First-principles data

amorphous ternary oxide containing indium and zinc in a mole ratio of 5 to 1, In atom (with a share of the trapped electrons; neighbours O at 2.06, 2.06, 2.15 and 2.41 Å; nearest metal In at 2.83 Å; 4.22 Å from the defect) at interstitial H (charge -1; as a hydroxyl; nearest metals In at 2.6 Å, In at 3.0 Å, In at 3.0 Å, In at 3.3 Å and In at 3.3 Å) / HSE06 on r2SCAN geometries (remark: such values missed their lab check, which had only other elements; a learned potential made the glass; the structure isn't a minimum in HSE06; it may ionize in a larger cell; metals trap two of the electrons, and in HSE06 such forms are almost never as stable as charge +1; includes a lasting rearrangement of the glass) / C_Q(¹¹⁵In) 215 MHz / quadrupolar asymmetry 0.51
amorphous indium gallium zinc oxide with an atomic ratio of In:Ga:Zn = 2:1:3, In atom (bonded to 5 O; 3.44 Å from the defect) at interstitial H (charge -1; as H on metal; nearest metals Ga at 1.6 Å, Zn at 1.9 Å, Zn at 3.1 Å, In at 3.2 Å and In at 3.3 Å) / HSE06 on r2SCAN geometries (remark: such values missed their lab check, which had only other elements; a learned potential made the glass; usually not the lowest form at this charge; includes a lasting rearrangement of the glass) / C_Q(¹¹⁵In) 179 MHz
amorphous indium gallium zinc oxide with an atomic ratio of In:Ga:Zn = 10:1:1, In atom (bonded to 5 O at 2.06 to 2.17 Å), defect-free quenched configuration #5 / HSE06 on r2SCAN geometries (remark: such values missed their lab check, which had only other elements; a learned potential made the glass; the sign means little, as η is near 1) / C_Q(¹¹⁵In) -236 MHz
amorphous indium gallium zinc oxide with an atomic ratio of In:Ga:Zn = 3:1:1, In atom (bonded to 6 O; 3.95 Å from the defect) at interstitial H (charge -1; as H on metal; nearest metals Zn at 1.6 Å, In at 1.9 Å, In at 2.3 Å, Zn at 3.0 Å and Zn at 3.5 Å) / r²SCAN (remark: such values missed their lab check, which had only other elements; a learned potential made the glass; usually not the lowest form at this charge) / C_Q(¹¹⁵In) -130 MHz / quadrupolar asymmetry 0.71
amorphous ternary oxide containing indium and zinc in a mole ratio of 1 to 2, In atom (bonded to 5 O; 2.68 Å from the defect) at interstitial H (charge +1; as a hydroxyl; nearest metals Zn at 2.4 Å, Zn at 2.5 Å, In at 2.7 Å, In at 2.7 Å and Zn at 3.0 Å) / r²SCAN (remark: such values missed their lab check, which had only other elements; a learned potential made the glass) / C_Q(¹¹⁵In) 134 MHz / quadrupolar asymmetry 0.49
amorphous indium gallium zinc oxide with an atomic ratio of In:Ga:Zn = 2:1:1, In atom (with a share of the trapped electrons; neighbours O at 2.10, 2.10, 2.21, 2.32 and 2.33 Å; nearest metal In at 2.89 Å; 2.29 Å from the defect) at an O vacancy (charge 0; the missing O was bonded to 3 In and 1 Zn; nearest metals In at 1.8 Å, Zn at 2.1 Å, In at 2.3 Å, In at 2.3 Å and Ga at 3.3 Å) / r²SCAN (remark: such values missed their lab check, which had only other elements; a learned potential made the glass) / C_Q(¹¹⁵In) 194 MHz / quadrupolar asymmetry 0.72
amorphous ternary oxide containing indium and gallium in a mole ratio of 3 to 1, In atom (bonded to 5 O; to 6 O without the defect; 3.80 Å from the defect) at interstitial H (charge -1; as a hydroxyl; nearest metals Ga at 2.3 Å, Ga at 2.4 Å, In at 2.8 Å, In at 3.0 Å and In at 3.1 Å) / r²SCAN (remark: such values missed their lab check, which had only other elements; a learned potential made the glass; it may ionize in a larger cell; metals trap two of the electrons, and in HSE06 such forms are almost never as stable as charge +1) / C_Q(¹¹⁵In) 275 MHz / quadrupolar asymmetry 0.05
amorphous indium gallium zinc oxide with an atomic ratio of In:Ga:Zn = 2:1:2, In atom (bonded to 6 O; 3.89 Å from the defect) at an O vacancy (charge 0; the missing O was bonded to 1 In and 3 Zn; nearest metals Zn at 1.5 Å, In at 1.9 Å, Zn at 2.3 Å, Zn at 2.5 Å and Zn at 3.7 Å) / r²SCAN (remark: such values missed their lab check, which had only other elements; a learned potential made the glass; the sign means little, as η is near 1) / C_Q(¹¹⁵In) 131 MHz / quadrupolar asymmetry 0.90
amorphous ternary oxide containing indium and zinc in a mole ratio of 1 to 1, In atom (bonded to 5 O; to 6 O without the defect; 2.85 Å from the defect) at an O vacancy holding two H (charge 0; as two H on metals; the missing O was bonded to 3 In and 1 Zn; nearest metals Zn at 1.9 Å, In at 2.1 Å, In at 2.2 Å, In at 2.8 Å and In at 3.0 Å) / HSE06 on r2SCAN geometries (remark: such values missed their lab check, which had only other elements; a learned potential made the glass) / C_Q(¹¹⁵In) 148 MHz
amorphous In-Zn oxide (In:Zn = 1:3), In atom (with a share of the trapped electrons; neighbours O at 2.16, 2.19 and 2.40 Å; H at 2.00 Å; nearest metal In at 2.84 Å; 1.63 Å from the defect) at an O vacancy holding one H (charge -1; as H on metal; the missing O was bonded to 3 In and 1 Zn; nearest metals In at 1.6 Å, In at 2.0 Å, Zn at 2.3 Å, In at 2.7 Å and In at 3.6 Å) / r²SCAN (remark: such values missed their lab check, which had only other elements; a learned potential made the glass; it may ionize in a larger cell; metals trap two of the electrons, and in HSE06 such forms are almost never as stable as charge +1) / C_Q(¹¹⁵In) -274 MHz / quadrupolar asymmetry 0.89
amorphous ternary oxide containing indium and gallium in a mole ratio of 1 to 1, In atom (with a share of the trapped electrons; neighbours O at 2.18, 2.22, 2.31, 2.40 and 2.51 Å; nearest metal Ga at 2.86 Å; 1.98 Å from the defect) at an O vacancy with one H 2.1 Å away (charge -1; as H on metal; the missing O was bonded to 2 In and 1 Ga; the metals nearest to the vacant site are Ga at 1.6 Å, In at 2.0 Å, In at 2.2 Å, In at 3.7 Å and Ga at 3.7 Å) / LAK on r2SCAN geometries (remark: such values missed their lab check, which had only other elements; a learned potential made the glass; it may ionize in a larger cell; metals trap two of the electrons, and in HSE06 such forms are almost never as stable as charge +1) / C_Q(¹¹⁵In) 299 MHz / quadrupolar asymmetry 0.23
amorphous indium gallium zinc oxide with an atomic ratio of In:Ga:Zn = 1:2:1, In atom (bonded to 6 O; 3.52 Å from the defect) at an O vacancy with one H 3.9 Å away (charge -1; as H on metal; the missing O was bonded to 1 In, 2 Ga and 1 Zn; the metals nearest to the vacant site are Ga at 1.8 Å, In at 2.0 Å, In at 2.2 Å, Zn at 2.5 Å and In at 3.2 Å) / LAK on r2SCAN geometries (remark: such values missed their lab check, which had only other elements; a learned potential made the glass; the structure isn't a minimum in HSE06; metals trap two of the electrons, and in HSE06 such forms are almost never as stable as charge +1) / C_Q(¹¹⁵In) -408 MHz
amorphous In-Ga-Zn oxide (In:Ga:Zn = 4:1:1), In atom (bonded to 5 O; 3.76 Å from the defect) at an O vacancy holding one H (charge -1; as H on metal; the missing O was bonded to 4 In; nearest metals In at 1.8 Å, In at 2.1 Å, In at 2.5 Å, In at 2.5 Å and Ga at 3.4 Å) / HSE06 on r2SCAN geometries (remark: such values missed their lab check, which had only other elements; a learned potential made the glass; it may ionize in a larger cell; metals trap two of the electrons, and in HSE06 such forms are almost never as stable as charge +1) / C_Q(¹¹⁵In) 253 MHz
In2O3 (amorphous), In atom (bonded to 6 O at 2.09 to 2.23 Å), defect-free quenched configuration #5 / r²SCAN (remark: such values missed their lab check, which had only other elements; a learned potential made the glass) / C_Q(¹¹⁵In) -140 MHz / quadrupolar asymmetry 0.47
amorphous indium gallium zinc oxide with an atomic ratio of In:Ga:Zn = 1:3:2, In atom (with a share of the trapped electrons; neighbours O at 2.08, 2.16, 2.24 and 2.35 Å; nearest metal Ga at 2.70 Å; 2.13 Å from the defect) at an O vacancy with one H 3.8 Å away (charge -1; as H on metal; the missing O was bonded to 3 Ga; the metals nearest to the vacant site are Ga at 1.4 Å, In at 2.1 Å, Zn at 2.4 Å, Ga at 3.3 Å and Ga at 3.4 Å) / r²SCAN (remark: such values missed their lab check, which had only other elements; a learned potential made the glass; metals trap two of the electrons, and in HSE06 such forms are almost never as stable as charge +1) / C_Q(¹¹⁵In) -261 MHz / quadrupolar asymmetry 0.32
amorphous ternary oxide containing indium and gallium in a mole ratio of 2 to 1, In atom (bonded to 6 O at 2.08 to 2.36 Å) (the higher in coupling of 2 such), defect-free quenched configuration #4 / r²SCAN (remark: such values missed their lab check, which had only other elements; a learned potential made the glass; the sign means little, as η is near 1) / C_Q(¹¹⁵In) 131 MHz / quadrupolar asymmetry 0.95